First-principles data

Formula & Symmetry & System & Functional & Remark & Result & experiment \\
\hline
NbSe$_{5}$ & - & I substituting for Se (I$_\text{Se}$) (next to 1 Nb and 2 Se) in a sheet, 1 in 30 & DFT-PBEsol & - & DOS within ~0.4 eV of E$_{F}$ 0.239 states/eV per atom & - \\
ordered Sr$_{0.25}$Ca$_{0.75}$O & Pm-3m & Na substituting for Sr (Na$_\text{Sr}$), 1 in 4 & DFT-HSE06 & doubtful: the run may have ended in a false, metastable or unconverged electronic or spin state & computed maximum gap around the Fermi energy 4.679 eV; maximum site-projected spin moment 0.144 Bohr magnetons & - \\
AgF$_{6}$Pt & P-31c & O substituting for F (O$_\text{F}$), 2.78% O & DFT-PBEsol & - & DOS within ~0.4 eV of E$_{F}$ 0.706 states/eV per atom & - \\
CdS & Pmmn & (010) surface, 6.4 Å film & DFT-HSE06 & - & valence band maximum below the vacuum level 6.50 eV & CdS (P63mc): ionisation energy = 7.21 eV \\
Mn$_{3}$Ru$_{3}$V$_{2}$ & R3m & Ag substituting for Ru (Ag$_\text{Ru}$) (site 2 of 3), 1 in 12 & DFT-r2SCAN & doubtful & DOS within ~0.4 eV of E$_{F}$ 0.713 states/eV per atom; spin polarization near E$_{F}$ 21.44 %; net spin magnetisation per cell 27.89 Bohr magnetons; maximum site-projected spin moment 3.830 Bohr magnetons & - \\
KO$_{3}$Ru & R-3m & (10-11) surface, 8.9 Å film & DFT-r2SCAN & - & surface formation energy 0.48 J/m^2 & - \\
CoPZr$_{4}$ & P4/mcc & - & DFT-r2SCAN & - & DOS within ~0.4 eV of E$_{F}$ 0.914 states/eV per atom & - \\
AlAu$_{2}$Cu$_{2}$Ga$_{3}$Zr$_{4}$ & Cmm2 & - & MACE-MPA-0 (machine-learned potential) & - & bulk modulus B$_{0}$ 101 GPa & - \\
Hf3Zr2Nb2N7 & R3m & - & SevenNet-l3i5 (machine-learned potential) & - & bulk modulus B$_{0}$ 269 GPa & - \\
GeCr2VSe6 & R3 & - & DFT-PBEsol & - & enthalpy of formation -0.44 eV atom⁻¹ & - \\
AlPS$_{4}$ & C2/m & ultrathin sheet, 2 layers & HLE16 & - & conduction band minimum below the vacuum level 5.26 eV & - \\
PdSiZr & Pnma & As substituting for Si (As$_\text{Si}$), 1 in 8 & r2SCAN+SOC & - & substitution energy E$_{sub}$ -0.12 eV & - \\
Ca$_{3}$Cu$_{7}$Zn$_{2}$ & R-3m & - & DFT-HSE06 & - & computed VBM–CBM gap 0.00 eV & - \\
Fe$_{8}$Sn & I4/mmm & (001) surface, 7.1 Å film & HISS & - & total magnetic moment per atom 2.67 μB/atom & - \\
CoFe$_{2}$Ni & Pmmm & - & DFT-PBEsol & - & computed VBM–CBM gap 0.00 eV & - \\
Bi$_{2}$S$_{2}$Sb$_{4}$Te$_{7}$ & P3m1 & - & r2SCAN+D3(BJ) & - & unit-cell parameter a 4.232 Å; c lattice constant 30.38 Å & - \\
AuIn6Bi2 & P2/m & (110) surface, 7.6 Å film & r2SCAN+rVV10 & doubtful: it includes the strain energy of another functional's geometry & surface formation energy 0.47 J/m^2 & - \\
O$_{2}$Po & Fm-3m & Sb substituting for Po (Sb$_\text{Po}$), 1 in 16 & r2SCAN+rVV10 & - & net spin magnetisation per cell 1 Bohr magnetons; maximum site-projected spin moment 0.244 Bohr magnetons & - \\
Nb3N2 & R-3c & neutral N vacancy, 40-atom cell, Nb-rich & DFT-PBEsol & - & E$_{form}$ -0.13 eV & - \\
Al$_{2}$NiPt & Fm-3m & (110) surface, 10.5 Å film & MS0 & doubtful: it includes the strain energy of another functional's geometry & surface formation energy 1.57 J/m^2 & - \\
CPRu$_{2}$Y & Cmcm & - & r2SCAN+SOC & - & average volume per atom 14.6 Å³/atom & - \\
SrPd4Bi2 & P42/mnm & (100) surface, 12.3 Å film & optB88-vdW & doubtful: it includes the strain energy of another functional's geometry & surface formation energy 0.69 J/m^2 & - \\
Sb$_{2}$Te$_{3}$ & Fdd2 & (100) surface, 9.9 Å film & DFT (LDA) & - & work function Φ 4.60 eV & Sb2Te3 (R-3m): work function = 4.45 eV (bulk material value) \\
AtTl & Fm-3m & (001) surface, 7.0 Å film & DFT (LDA) & doubtful: the k-points may have missed a band edge, or a crossing of bands & valence band maximum below the vacuum level 5.47 eV & - \\
Se$_{3}$Sn$_{2}$Sr & - & film with its surfaces parallel to the (010) planes, about 11 Å thick (on the ordered crystal's own axes), with S for the outermost Se & HSE12 & - & conduction band minimum below the vacuum level 3.03 eV & - \\
CNNaS & Pnma & (110) surface, 9.6 Å film & r2SCAN+D3(BJ) & - & surface formation energy 0.36 J/m^2 & - \\
AsMgPt & F-43m & neutral vacancy on the Mg sublattice (V$_\text{Mg}$), 48-atom cell, from the pure elements & DFT-PBEsol & doubtful & E$_{form}$ 1.05 eV & - \\
CaAl2Si2-type BaMg2As2 & P-3m1 & (11-20) surface, 6.7 Å film & DFT-HSE06 & - & surface formation energy 0.74 J/m^2 & - \\
beta-cristobalite O$_{2}$Si & I-42d & - & vdW-DF3-opt2 & - & elastic stiffness coefficient c$_{44}$ 24.78 GPa; polycrystalline Poisson's ratio ν (Hill average) 0.095; polycrystalline longitudinal sound velocity 5.348 km/s; polycrystalline transverse sound velocity 3.579 km/s; θ$_{D}$ from the mean sound velocity 476.9 K & O2Si (amorphous): Poisson's ratio = 0.17, longitudinal speed of sound = 5970 m/s (fused silica), transverse speed of sound = 3.78 km/s (290 K), Debye temperature = 499.3 K (298 K, from elastic constants, resonance) \\
V2In & I4/mmm & - & DFT-PBEsol & without LO-TO splitting & highest optical phonon frequency at Γ 297 1/cm & - \\
Ni$_{2}$ScZr$_{2}$ & P4/mbm & (100) surface, 3.6 Å film & r2SCAN+rVV10 & - & work function Φ 3.46 eV & - \\
Sc5IrPt4 & P4/mmm & - & DFT-PBEsol & - & computed VBM–CBM gap 0.00 eV & - \\